DFT results

With r2SCAN meta-GGA, we obtain for an O atom (bonded to 1 In and 2 Ga; 3.02 Å from the defect) at an O vacancy (charge +2; the missing O was bonded to 1 In, 1 Ga and 1 Zn; nearest metals In at 2.3 Å, Zn at 2.7 Å, Zn at 2.7 Å, Ga at 3.2 Å and Ga at 3.4 Å) in amorphous phase of In-Ga-Zn-O with 4:2:3 cation stoichiometry (remark: not checked against measurements; a learned potential made the glass; includes a lasting rearrangement of the glass; without the cell's charged background, about 0.2 eV higher per unit of positive charge; with the core hole its sign may differ) a ΔE_B(O 1s, initial state) with respect to the pristine-film O average of 0.24 eV and an initial-state contribution to the O 1s binding energy shift, referenced to the same atom with no defect present of 0.24 eV.

Calculations on Sb_La in hexagonal lanthanum oxide (net spin moment: 0 μB for charge +2, 1 μB for charge +1, metastable defect configuration for charge +2) with HSE06 hybrid DFT (remark: one charge is never the lowest (negative U); the host also self-traps holes; such barriers missed their lab check, and real ones can be far lower) yield a classical hole-capture energy barrier from the crossing of the configuration-coordinate curves, initial charge +1 of 0.10 eV and a non-radiative hole-capture barrier by Marcus theory, starting from charge state +1 of 0.01 eV.

With HSE06-D3(BJ)//r2SCAN+rVV10, we obtain for the reaction O-H* + Ti(OMe)4 → O-Ti(OMe)3* + MeOH (first ligand exchange) on hydroxylated anatase-phase TiO2 (001), terminal OH site density 4.7 per nm² (surface supercell of 1.28 nm²) (remark: not checked against measurements) an E_ads before reaction (negative = bound) of -2.31 eV, a reaction energy after desorption of the gaseous product, relative to the separated reactants of -1.29 eV, an overall reaction energy at the best site found, separated reactants to separated products of -1.47 eV, an E(adsorbed products) − E(separated reactants), before desorption of -1.49 eV and an energy cost of desorbing the gaseous product from the surface of 0.20 eV.

Calculations on near-interface V_O, SiO2 on the polar faces of Al0.25Ga0.75N (Al0.25Ga0.75N(000-1)/a-SiO2, N face, interface 2, 4.1 Å into a-SiO2, site coordinated by 2 Si) with HSE06 hybrid DFT (remark: one site in one model; this method missed its lab check; includes rebonding) yield a ΔQ (+2/0) of 8.3 amu^½ Å.